hybrid DFT (HSE06) gives the Zn2CdS3(100) surface (Imm2) (5.8 Å thin film) an electron affinity of 3.41 eV.
HSE06+D3(BJ) gives a sheet of tetragonal antiperovskite Li2HOCl (1-layer) (remark: doubtful) an electron affinity of 4.74 eV.
HSEsol predicts that a sheet of W2S3Se (P21/m) (2-layer stack) has an electron affinity of 3.56 eV.
DFT (r2SCAN) gives the (110) surface of Ba2CaWO6 (Fm-3m) (5.9 Å film) an electron affinity of 1.93 eV.
DFT (r2SCAN) predicts that the (010) surface of InSeO3F (P-1) (12.4 Å film) has an electron affinity of 4.09 eV.
DFT-PBEsol gives the (100) surface of GaAlN2 (Pna21) (8.2 Å film) an electron affinity of 3.61 eV.
hybrid DFT (HSE06) gives Te substituting for Se in a sheet of Ni2SeS3 (1 in 6) (remark: doubtful) an electron affinity of 4.90 eV.
r2SCAN+rVV10 predicts that the Zn3BeS4(100) surface (I-42m) (5.2 Å thin film) has an electron affinity of 5.22 eV.
hybrid DFT (HSE06) predicts that the In2AsSb(110) surface (I-42d) (6.7 Å thin film) has an electron affinity of 4.26 eV.
PBEsol+U predicts that the TiNa2O3(001) surface (C2/c) (5.0 Å thin film) has an electron affinity of 0.79 eV.
HSE12s gives the (110) surface of Mg3BN3 (P4/mmm) (4.4 Å film) an electron affinity of 2.80 eV.
HISS+SOC gives the AgRaSF(100) surface (P4/nmm) (6.4 Å thin film) an electron affinity of 1.89 eV.
DFT (r2SCAN) gives the (11-20) surface of CaMg2AsSb (P3m1) (6.7 Å film) an electron affinity of 3.34 eV.
DFT (r2SCAN) predicts that the (010) surface of RbKSe5 (Cm) (8.4 Å film) has an electron affinity of 3.09 eV.
DFT (r2SCAN) predicts that a neutral bromine vacancy (Vac_Br) (next to 1 Cd and 2 V) in a sheet of CdV2Br6 (27 atoms per supercell) (remark: not the ground state; doubtful) has an electron affinity of 5.65 eV.
HSE06+D3 predicts that a sheet of WMoSe2Te2 (C2/m) (1 layer) (remark: doubtful) has an electron affinity of 3.93 eV.